formula & symmetry & method & remark & result \\
\hline
LaTiBi & No. 129 & r2SCAN meta-GGA & - & ΔE$_f$ -0.62 eV per atom \\
Ru$_3$Pt$_3$Ga & No. 166 & r2SCAN meta-GGA & - & atomic volume 14.3 Å3/atom \\
WMoO2Cl4 & C2/m & r²SCAN+U+rVV10 & - & bulk modulus 41 GPa \\
Y$_4$TiSb$_5$ & No. 164 & r²SCAN+rVV10 & the magnetic order is undecided & total magnetic moment per atom 0.00 μ_B/atom \\
Mn$_3$Sn & No. 221 & r2SCAN meta-GGA & - & ΔE$_f$ -0.06 eV per atom \\
Zn$_2$Os$_2$O$_7$ & No. 98 & r2SCAN meta-GGA & - & bulk modulus 164 GPa \\
(110)-oriented beta-LiAsSe$_2$ surface & - & r2SCAN meta-GGA & - & surface energy σ 0.18 J m⁻² \\
BeFeS$_2$ & No. 160 & r2SCAN meta-GGA & the magnetic order is undecided & maximum on-site magnetic moment 3.06 μB; μ$_{0M}$ 0.00 T \\